{"compound": "h-BN", "space_group": "P63/mmc", "system": "-4.5% biaxial strain in the (0001) plane, other dimensions held", "method": "DFT-LDA", "remark": "doubtful", "directionally averaged hole effective mass (harmonic mean) [m_e]": 0.869}
{"compound": "MgVO3", "space_group": "Cmcm", "system": "-3% biaxial strain in the (010) plane", "method": "LDA+U", "directionally averaged hole effective mass (harmonic mean) [m_e]": 5.774, "largest on-site spin moment [μB]": 1.043}